crystal & system & functional & remark & result \\
\hline
m-Hf$_{0.5}$Zr$_{0.5}$O$_2$ (001) slab in vacuum (P21/c, 6 cation layers) & Hf and Zr on alternate atomic planes, top and bottom surfaces each with 2 × (2 F in place of one O) per 27 Å² cell & r2SCAN+rVV10 & not checked against measurements & interlayer spacing between cation layers 1 and 2 (numbered from the surface, averaged over both faces) 2.630 angstrom; interlayer spacing between cation layers 2 and 3 (numbered from the surface, averaged over both faces) 2.594 angstrom; interlayer spacing between cation layers 3 and 4 (numbered from the surface, averaged over both faces) 2.596 angstrom \\
a free-standing (100) film of 6 cation layers cut from rutile (P42/mnm) SnO2 & at -2% biaxial strain, bare & r2SCAN+rVV10 & not checked against measurements & interlayer spacing between cation layers 1 and 2 (numbered from the surface, averaged over both faces) 2.453 angstrom; interlayer spacing between cation layers 2 and 3 (numbered from the surface, averaged over both faces) 2.440 angstrom; interlayer spacing between cation layers 3 and 4 (numbered from the surface, averaged over both faces) 2.441 angstrom \\
free-standing HfO$_2$ slab (parent phase: tetragonal P42/nmc, orientation: (101), cation layers: 5) & 3.6 × 3.6 × 5.2 Å cell setting, surface peroxide formed by adding 1 O per face per 45 Å² cell & r2SCAN+rVV10 & not checked against measurements & interlayer spacing between cation layers 1 and 2 (numbered from the surface, averaged over both faces) 2.879 angstrom; interlayer spacing between cation layers 2 and 3 (numbered from the surface, averaged over both faces) 2.924 angstrom \\
a free-standing (110) film of 4 cation layers cut from α-PbO2-type (Pbcn) GeO2 & indexed on a 4.3 × 5.3 × 4.8 Å cell, bare & r2SCAN+rVV10 & not checked against measurements & interlayer spacing between cation layers 1 and 2 (numbered from the surface, averaged over both faces) 3.323 angstrom; interlayer spacing between cation layers 2 and 3 (numbered from the surface, averaged over both faces) 3.329 angstrom \\
unsupported 2-cation-layer (111) slab cleaved from ferroelectric o-ZrO$_2$ (Pca21) & polar axis along c, 4 × (O → 2 F) per face per 46 Å² cell, face polarity as cut & r2SCAN+rVV10 & not checked against measurements; the film left that phase as it relaxed, and what it became depends on the search; the phase may yet survive in DFT & separation of cation layers 1 and 2 (layer 1 at the face with positive polarization charge) 3.701 angstrom \\
freestanding anatase (I41/amd) TiO$_2$ (112) slab with 6 cation layers & HF adsorbed on both faces, 3 per 29 Å² on each & r2SCAN+rVV10 & not checked against measurements & interlayer spacing between cation layers 1 and 2 (numbered from the surface, averaged over both faces) 2.330 angstrom; interlayer spacing between cation layers 2 and 3 (numbered from the surface, averaged over both faces) 2.339 angstrom; interlayer spacing between cation layers 3 and 4 (numbered from the surface, averaged over both faces) 2.331 angstrom \\
a free-standing (100) film of 8 cation layers cut from rock salt (Fm-3m) MgO & bare & r2SCAN+rVV10 & not checked against measurements & interlayer spacing between cation layers 1 and 2 (numbered from the surface, averaged over both faces) 2.070 angstrom; interlayer spacing between cation layers 2 and 3 (numbered from the surface, averaged over both faces) 2.096 angstrom; interlayer spacing between cation layers 3 and 4 (numbered from the surface, averaged over both faces) 2.090 angstrom; interlayer spacing between cation layers 4 and 5 (numbered from the surface, averaged over both faces) 2.091 angstrom \\
a free-standing (01-12) film of 10 cation layers cut from α (corundum, R-3c) Ga2O3 & indexed on a 5.0 × 5.0 × 13.4 Å cell, bare & r2SCAN+rVV10 & not checked against measurements & interlayer spacing between cation layers 1 and 2 (numbered from the surface, averaged over both faces) 1.378 angstrom; interlayer spacing between cation layers 2 and 3 (numbered from the surface, averaged over both faces) 2.167 angstrom; interlayer spacing between cation layers 3 and 4 (numbered from the surface, averaged over both faces) 1.513 angstrom; interlayer spacing between cation layers 4 and 5 (numbered from the surface, averaged over both faces) 2.103 angstrom; interlayer spacing between cation layers 5 and 6 (numbered from the surface, averaged over both faces) 1.529 angstrom \\
a free-standing (11-20) film of 6 cation layers cut from α (corundum, R-3c) Al2O3 & indexed on a 4.8 × 4.8 × 13.0 Å cell, with 4 HF taken up on each face per 36 Å² cell & r2SCAN+rVV10 & not checked against measurements & interlayer spacing between cation layers 1 and 2 (numbered from the surface, averaged over both faces) 2.384 angstrom; interlayer spacing between cation layers 2 and 3 (numbered from the surface, averaged over both faces) 2.373 angstrom; interlayer spacing between cation layers 3 and 4 (numbered from the surface, averaged over both faces) 2.375 angstrom \\